According to rev-vdW-DF2, a 6-atom Au cluster on graphene (unreacted with the surface) (remark: the same calculation in r2SCAN+rVV10 missed its lab check) has an energy of the heaped or upright form less the flat-lying form of 0.21 eV. According to transition-state theory on r²SCAN+rVV10, the reaction HfI4 → HfI3* + I* at a full inhibitor layer of acetylacetone (enol) (bound by Hacac → C5H7O2* + ½ H2; 2.7 per nm²) on bare (110) face of tungsten (1.48 nm² cell, gas at 10 Pa) (remark: not checked against measurements; from a constrained structure, not a true saddle; with estimated vibrations) has a log10 of the first-order pre-exponential factor for reaction of the adsorbed species in s⁻¹ at 250 °C of 12.1 and a log10 of the rate constant from the adsorbed state in s⁻¹ at 250 °C of -2.5. At the r²SCAN+rVV10//rev-vdW-DF2 level, a 1,5-cyclooctadiene (cod) adlayer on Rh(111) (1.57 nm² cell, cod: 1,5-cyclooctadiene) (remark: not checked against measurements; the surface itself rearranges; at best metastable in rev-vdW-DF2; a forced packing, past saturation; the slab's lower magnetic state isn't used) shows a coverage-averaged adsorption energy at 5.1/nm², per adsorbate, negative when stable of 1.17 eV. At the PBEsol on r²SCAN geometries level, Zn on Ti's site in Ti5Si3 in P63/mcm (the lowest of the inequivalent sites, rich limits set by the pure elements or spontaneous vacancies, ignoring other compounds) (remark: not checked against measurements) shows a defect formation energy of dissolved Zn, Ti-rich chemical potentials, bulk Zn reference of 1.76 eV and a defect formation energy of dissolved Zn, Si-rich chemical potentials, bulk Zn reference of 0.41 eV. At the transition-state theory on rev-vdW-DF2//r²SCAN+rVV10 level, the reaction SiMe3(NMe2) → C5H14NSi* + H* (by C-H scission; SiMe3(NMe2) = (dimethylamino)trimethylsilane) on bare Mo(110) (1.12 nm² cell, gas at 10 Pa) (remark: this method missed its lab check on sticking probabilities) shows an Arrhenius activation energy at 250 °C, relative to the adsorbed state of 0.29 eV, a log10 of the rate constant from the adsorbed state in s⁻¹ at 250 °C of 9.2, a decadic logarithm of the reverse reaction rate constant, k in s⁻¹, at 250 °C of 0.8 and a log10 of the reactive uptake coefficient at 250 °C of -0.1. At the transition-state theory on HSE06-D3(BJ)//r²SCAN+rVV10 level, MoOF4 adsorbed on a full inhibitor layer of (dimethylamino)trimethylsilane (bound by SiMe3(NMe2) + H* → SiC3H9* + C2H7N; 2.8 per nm²), less one molecule per cell, on a-SiO2 slab with 4.1 surface OH per nm² (1.45 nm² cell, gas at 10 Pa) (remark: not checked against measurements; one patch of a glass that a learned potential made; the slab has a lower form; with estimated vibrations) shows a base-10 logarithm of the equilibrium fractional coverage of the intact adsorbate at 400 °C, without reactions of -7.2. At the harmonic transition-state theory on optB88-vdW//rev-vdW-DF2 level, breakdown of CH3NH already adsorbed on cobalt (0001) into CH3* and NH* (remark: the same calculation in rev-vdW-DF2 missed its lab check on barriers) shows a log10 of the forward rate coefficient in s⁻¹ at 200 °C of 1.2, a log10 of the forward rate coefficient in s⁻¹ at 300 °C of 3.3, a log10 of the forward rate coefficient in s⁻¹ at 400 °C of 4.8 and a lg(k_rev/s⁻¹) at 300 °C, site-normalised, unit coverages of -2.1. At the r2SCAN level, tetragonal (P42/nmc) ZrO2 with Ca on 6.25% of the cation sites and W on 6.25% of the cation sites (stress-free, one quasi-random Zr28Ca2W2O64 cell) (remark: not checked against measurements; the tetragonal cell is distorted, and is tetragonal only on average) shows a calculated E_g (counting any defect levels) of 3.33 eV. At the r2SCAN level, a Zn atom (bonded to 4 O; 2.39 Å from the defect) at interstitial H (charge -1; as a hydroxyl; nearest metals Zn at 2.4 Å, Zn at 2.4 Å, In at 2.5 Å, In at 2.6 Å and Zn at 3.4 Å) in amorphous indium zinc oxide with an atomic In:Zn ratio of 1:3 (remark: such values missed their lab check; a learned potential made the glass; it may ionize in a larger cell; metals trap two of the electrons, and in HSE06 such forms are almost never as stable as charge +1) shows a zinc-67 quadrupolar coupling C_Q of 10.8 MHz and an EFG asymmetry parameter η of 0.51. At the DD-RSH-CAM level, a F_{Si} center in diamond cubic Si in Fd-3m, no. 227 shows a ZPL (e⁻ capture at q = +1) of 0.60 eV, a lattice reorganization energy λ (e⁻ capture, initial q = +1) of 0.11 eV, a mean phonon energy of the q → q − 1 electron-capture transition with q = +1 of 39 meV, a S (Huang–Rhys, lower bound) for e⁻ capture at q = +1 of 2.8, a configuration-coordinate crossing-point barrier for electron capture by the +1 charge state of 0.56 eV and an emission peak energy for radiative electron capture in charge state +1 of 0.49 eV. At the rev-vdW-DF2//r²SCAN+rVV10 level, the reaction C6H6N* + H* → aniline at a full inhibitor layer of aniline (bound by aniline + OH* → C6H6N* + H2O; 4.5 per nm²) on a-Al2O3 slab with 7.2 surface OH per nm² (1.11 nm² cell) (remark: r2SCAN+rVV10 missed its lab check on layers' densities and losses; one patch of a glass that a learned potential made; the slab has a lower form) shows an activation energy barrier of 0.16 eV, an E_rxn, adsorbed final state of -0.49 eV, a reaction energy including product desorption of 1.03 eV and a product desorption energy of 1.52 eV. At the PBEsol on r²SCAN geometries level, interstitial W (W_{i}) diffusion in TiB2 (titanium boride) in P6/mmm, no. 191 (remark: not checked against measurements; may not be converged with the cell's size) shows a solution energy at the highest saddle point, relative to bulk W of 14.78 eV.